Formula, System, Functional, Remark, "Segregation energy from its most stable form, which pushes one Co off its site into an interstice, in bulk CoSi2 (negative if bound) (most stable site) [eV]"
interstitial B in the coincidence interface between N-terminated WC-type TaN(0001) and Si-terminated CoSi2(111), "one solute atom per 0.86 nm², matched at 7:12 surface cells, rotated by 10.9°, TaN strained by -2.2% and -2.2%", RPBE, "not checked against measurements; an idealized interface, with no sites tried inside the TaN; it's nearly two separate defects in one place; a lower structure may exist; the clean interface may be only metastable", -1.57